{"formula": "HfIn2Tl", "sg": "I-4m2", "xc": "PET-OMat-S (machine-learned potential)", "remark": "without LO-TO splitting", "highest phonon wavenumber at q = 0 (without LO–TO splitting) [1/cm]": 133}